DFT results

## (101) surface of α-cristobalite SiO2 with a single-silanol density of 4.9 nm⁻², etch step (*O)3SiF + CHF3(g) → (*O)2SiF2 + *OCHF2 (CHF3 breaking the Si-O back bond), lateral cell size: 1.63 nm²
r2SCAN+rVV10 results
remark: so low a frequency is only rough
transition-state imaginary frequency ν‡ (lower limit): 195 cm⁻¹